{"compound": "OH-terminated amorphous SiO₂ (4.1 OH nm⁻²)", "system": "reaction O-H* + MoCp2H2 → O-MoH(C5H5)2* + H2 (MoCp2H2 = bis(cyclopentadienyl)dihydridomolybdenum) at a full inhibitor layer of bis(dimethylamino)dimethylsilane (bound by SiMe2(NMe2)2 + H* → SiC4H12N* + C2H7N; 2.1 per nm²), less one molecule per cell,, cell footprint 1.45 nm²", "method": "r2SCAN+rVV10", "remark": "not checked against measurements; a spectator ligand has slipped on or left its metal; includes a rearrangement of the surface; one patch of a glass that a learned potential made; the reference layer relaxed to a lower form; the slab has a lower form", "saddle-point energy relative to the isolated reactants [eV]": 1.91, "activation barrier from the adsorbed state [eV]": 2.66, "shift of the transition-state energy by the inhibitor, inhibited less uninhibited surface, each at its best site [eV]": 1.70}
{"compound": "4H-silicon carbide", "system": "Si-site Cd (Cd(Si)), h configuration on the Si sublattice, M(q = 0) = 2 μ_B, M(q = -1) = 1 μ_B", "method": "DD-r2SCAN", "remark": "such values missed their lab check", "emission bandwidth at 0 K for electron capture by a center of charge 0 [eV]": 0.37, "PL FWHM (0 K, hole capture, initial charge -1) [eV]": 0.33}
{"compound": "CuAl2", "space_group": "I4/mcm", "system": "Si on Cu's site", "method": "r²SCAN", "net Bader charge of silicon [e]": -2.13, "local magnetic moment on Si [μB]": 0.0, "Ω_rel [Å^3]": 4.2, "d_min(Si-Cu) [Å]": 2.35, "d_min(Si-Al) [Å]": 2.64}
{"compound": "the gas-phase reaction TiMe4 + HF → TiMe3F + CH4", "method": "r2SCAN-D4//PBE0-D3(BJ)", "remark": "not checked against measurements", "enthalpy of reaction at 298 K [kJ/mol]": -237.4}
{"compound": "aluminum nitride", "system": "Al-site B (B(Al)), charge +1, spin 1/2, about Cs symmetry, nucleus: Al with 4 N at 1.86 to 1.88 Å, 1.88 Å from the atom with the most spin, mean of 2 alike", "method": "PBEsol on HSE06 geometries", "remark": "the isotropic part lacks core polarization", "isotropic component of the aluminum-27 hyperfine interaction [MHz]": -23.8, "²⁷Al anisotropic hyperfine constant b (A∥ = a + 2b) [MHz]": 0.94}
{"compound": "reaction Ru(C2H5)Cp(CO)2* → Ru(C2H5)Cp(CO)* + CO* on Ru(10-11)", "method": "harmonic transition-state theory on optB88-vdW//rev-vdW-DF2", "remark": "the same calculation in rev-vdW-DF2 missed its lab check on barriers; a bond is so stretched that an adsorbate may be little more than its pieces; the saddle is mainly another motion than the bond's breaking", "log10 of the reverse reaction rate per site in s⁻¹ at unit coverages and 300 °C": -2.5}
{"compound": "molybdenum", "space_group": "Im-3m, #229", "system": "sulfur replacing molybdenum at the pure edge (1/2)⟨111⟩ dislocation, 1/2⟨111⟩(110) slip system, dislocation line along ⟨112⟩, one defect every 7.7 Å along the dislocation", "method": "GGA-PBEsol", "remark": "the same calculation in r2SCAN missed its lab check in other metals", "dislocation binding energy Eb (Eb > 0 means attraction) [eV]": 1.83}
{"compound": "diamond cubic Si", "space_group": "Fd-3m", "system": "interstitial vanadium (V, which isn't a vacancy), in its lowest form at each charge", "method": "DD-r2SCAN", "remark": "the spin is unsure", "E(+/0) - E_VBM [eV]": 0.84, "pressure coefficient of the (+1/0) transition level relative to the valence band maximum [meV/GPa]": -16, "pressure coefficient of the (+1/0) transition level relative to the conduction band, as depth below the CBM [meV/GPa]": -1}
{"compound": "amorphous Ta2O5 with 4.7 OH per nm²", "system": "reaction O-H* + Ru(EtCp)2 → O-Ru(EtCp)* + EtCpH (Ru(EtCp)2 = bis(ethylcyclopentadienyl)ruthenium), 1.27 nm² cell, gas at 10 Pa", "method": "transition-state theory on optB88-vdW//r2SCAN+rVV10", "remark": "r2SCAN+rVV10 missed its lab check on sticking probabilities; one patch of a glass that a learned potential made; the slab has a lower form", "activation energy of the reaction from the adsorbed state, from the local Arrhenius slope at 250 °C [eV]": 1.36, "log k (base 10, k in s⁻¹) for the surface reaction from the adsorbed state at 250 °C": -1.6, "log10 of the reverse rate constant in s⁻¹ at 250 °C": 11.0, "log10 of the reaction probability per impingement at T = 250 °C": -5.8}
{"compound": "polar orthorhombic (Pca21) HfO2 with Ce on 12.5% of the cation sites", "system": "(001) film at 0% biaxial strain, one quasi-random Hf28Ce4O64 cell, single domain, axis 1 the long one and 3 along the polarization as counted from fluorite", "method": "r2SCAN+rVV10", "remark": "not checked against measurements", "stress-form piezoelectric constant (e33) [C/m²]": -1.56, "stress-form piezoelectric constant (e31) [C/m²]": -1.48, "stress-form piezoelectric constant (e32) [C/m²]": -1.38, "stress-form piezoelectric constant (e15) [C/m²]": -0.17, "stress-form piezoelectric constant (e24) [C/m²]": 0.64}
{"compound": "polar orthorhombic (Pca21) ZrO₂ with Si on 6.25% of the cation sites", "system": "epitaxially strained to the (111) plane of the polar phase at -1% biaxial strain, in its own lowest-energy orientation, single Zr₃₀Si₂O₆₄ SQS", "method": "LDA", "remark": "not checked against measurements", "shortest pseudocubic lattice parameter [Å]": 4.969, "intermediate pseudocubic lattice parameter [Å]": 4.982, "longest cell edge in the pseudocubic setting [Å]": 5.228}
{"compound": "the gas-phase dissociation InF3⁺ → InF2⁺ + F", "method": "ωB97M-V//ωB97X-D3(BJ)", "remark": "not checked against measurements", "ΔE of dissociation at 0 K [eV]": 0.41}
{"compound": "gaseous AlH2(iBu)", "system": "name: dihydrido(isobutyl)aluminium", "method": "ωB97X-D3(BJ)", "Hirshfeld charge on Al [e]": 0.49, "stockholder (Hirshfeld) charge on each H atom attached solely to the central Al [e]": -0.17, "Hirshfeld charge on the isobutyl ligand [e]": -0.15}
{"compound": "gaseous VO(OMe)2⁻", "system": "triplet, anion of: dimethoxooxovanadium", "method": "r2SCAN-D4//ωB97X-D3(BJ)", "remark": "the singlet is spin-contaminated, so the true gap may differ much", "ΔE_elec(singlet − triplet) [eV]": 0.10}
{"compound": "bare Co(0001) slab", "system": "reaction CoCp2 → Co(C5H5)* + C5H5* (CoCp2 = bis(cyclopentadienyl)cobalt) at a full inhibitor layer of bis(dimethylamino)dimethylsilane (bound by SiMe2(NMe2)2 → SiC6H17N2* + ½ H2; 0.7 per nm²), 1.47 nm² supercell, gas pressure 10 Pa", "method": "transition-state theory on optB88-vdW//r2SCAN+rVV10", "remark": "not checked against measurements; from a constrained structure, not a true saddle; the inhibitors move aside, over an unknown barrier; with estimated vibrations", "log10 of the net turnover frequency in s⁻¹ at 150 °C, neglecting competing reactions": -2.6, "log10 of the net turnover frequency in s⁻¹ at 250 °C, neglecting competing reactions": -1.8, "log10 of the net turnover frequency in s⁻¹ at 350 °C, neglecting competing reactions": -1.7}
{"compound": "La substituting for Hf in a stack of monoclinic HfO₂(010) sandwiched between W(110) electrodes with 5.6 extra O atoms/nm²", "system": "2.7 Å from the electrode's outermost atomic layer at interface 1, bonded to 6 O, 9.4×10¹³ cm⁻²", "method": "GGA-PBEsol", "remark": "one site in one model", "Bader charge transfer from defect to electrode, in electrons gained by the electrode": -0.32, "lanthanum Bader charge [e]": 1.94}
{"compound": "the gas-phase dissociative ionization e⁻ + As(NMe2) → As + NMe2⁺ + 2 e⁻", "method": "CCSD(T)//ωB97X-D3(BJ)", "remark": "not checked against measurements; a ground state's spin is unsure; the ion is taken intact, though it has a lower isomer", "0 K thermochemical limit for the reaction [eV]": 11.04}
{"compound": "Al7BN8", "space_group": "Cm, No. 8", "system": "zinc dopant on a boron site, ordered alloy", "method": "r²SCAN", "nearest-neighbour Zn–N distance, charge state 0 [Å]": 2.00, "off-center displacement of Zn (charge state 0) [Å]": 0.14, "nearest-neighbour Zn–N distance, charge state -1 [Å]": 2.02, "off-center displacement of Zn (charge state -1) [Å]": 0.05}
{"compound": "K", "space_group": "Fm-3m", "system": "r2SCAN structure", "method": "GGA-PBEsol", "ballistic-limit conductance per cross-sectional area, current crossing the (001) plane [×10¹⁵ S/m²]": 0.326, "ballistic-limit conductance per cross-sectional area, current crossing the (110) plane [×10¹⁵ S/m²]": 0.327, "ballistic-limit conductance per cross-sectional area, current crossing the (111) plane [×10¹⁵ S/m²]": 0.326}
{"compound": "the gas-phase reaction Si(OCH3)3(CH2CH2CH3) + cyclo[OSiH2OSiH2OSiH2] → Si(OCH3)2(CH2CH2CH3)(OSiH2OSiH2OSiH2OCH3)", "system": "second reactant: a molecular model of a siloxane ring of three Si; surface modeled: silica", "method": "transition-state theory with Eckart tunneling on ωB97M-V//ωB97X-D3(BJ)", "remark": "not checked against measurements; a lower saddle may exist", "log10 of the ratio of reaction rate to collision rate at 100 °C in the high-pressure limit": -13.2, "log10 of the ratio of reaction rate to collision rate at 200 °C in the high-pressure limit": -12.0, "log10 of the ratio of reaction rate to collision rate at 300 °C in the high-pressure limit": -11.2, "log10 of the ratio of reaction rate to collision rate at 400 °C in the high-pressure limit": -10.6}
{"compound": "gas-phase dissociative electron attachment e⁻ + Mo(NtBu)(NH2) → Mo(NH2)⁻ + NtBu", "method": "r2SCAN-D4//ωB97X-D3(BJ)", "remark": "not checked against measurements", "0 K thermochemical limit for the reaction [eV]": 4.17}
{"compound": "amorphous InGaZnO_x (In/Ga/Zn molar ratio 2/1/2)", "system": "In atom (neighbours O at 2.13, 2.17, 2.18, 2.18, 2.28 and 2.47 Å; nearest metal In at 3.09 Å; 4.49 Å from the defect) at an O vacancy (charge +1; the missing O was bonded to 2 In, 1 Ga and 1 Zn; nearest metals Ga at 1.8 Å, Zn at 1.9 Å, In at 2.7 Å, In at 2.7 Å and Zn at 3.3 Å)", "method": "HSE06 on r2SCAN geometries", "remark": "a learned potential made the glass; this form is never the stable one in HSE06", "s-orbital spin population in the atom's PAW sphere [electrons]": 0.002, "p-projected spin density integrated over the atomic PAW sphere [electrons]": 0.001, "d-projected spin population within the atomic PAW sphere [electrons]": 0.001}
{"compound": "gas-phase dissociative ionization e⁻ + CH2=C=O → CH2C⁺ + O + 2 e⁻", "system": "parent molecule: ketene", "method": "B2GP-PLYP-D3(BJ)//ωB97X-D3(BJ)", "remark": "this method's mean absolute error is over its lab check's limit", "0 K thermochemical limit for the reaction [eV]": 18.58}
{"compound": "CuLi₂P", "space_group": "P6₃/mmc, #194", "system": "after r2SCAN structural relaxation", "method": "HSE06 + Boltzmann transport with a constant mean free path", "remark": "not checked against measurements", "[ρ(B) − ρ(0)]/ρ(0) (orbital, B ⊥ J, mean of three axes, Bλ = 100 T nm) [%]": 3.5, "[ρ(B) − ρ(0)]/ρ(0) (orbital, B ⊥ J, mean of three axes, Bλ = 1000 T nm) [%]": 84, "longitudinal orbital magnetoresistance Δρ/ρ at Bℓ = 100 T nm, averaged over three axes [%]": 0.18, "longitudinal orbital magnetoresistance Δρ/ρ at Bℓ = 1000 T nm, averaged over three axes [%]": 3.1}